HSE06 gives Ag2Ga2SSe3 [C2, No. 5] a highest zone-center phonon frequency of the computed cell of 340.0 cm⁻¹.
r²SCAN+D3(BJ)-ATM predicts that LiCuGa2Se3S [Cm, No. 8] (remark: doubtful) has a hole effective mass (harmonic mean over directions) of 0.514 m0.
PBEsol gives Sb4Te4SeS3 [P1, No. 1] a B_0 of 23 GPa.
PBEsol gives In2AuSn2 [P3m1, No. 156] a product of resistivity and electron mean free path along the c direction of 10.81 10⁻¹⁶ Ω m².
vdW-DF2 predicts that Sc2Ni2Si [Immm, No. 71] has an average DOS within approximately ±0.2 eV of the Fermi level of 0.828 states/eV per atom.
r2SCAN predicts that PbSnSSe [R3m, No. 160] ((0001) plane strained biaxially by +0.8%) has a lowest Γ-point phonon frequency excluding acoustic modes (imaginary reported as negative) of -52.70 cm⁻¹.
vdW-DF2 gives Zr3NiAuCuAl3 [P-6] a volume of 18.1 Å^3/atom.
HSE06 gives SrCa3As2 [Immm, No. 71] a volume of 29.3 Å^3/atom.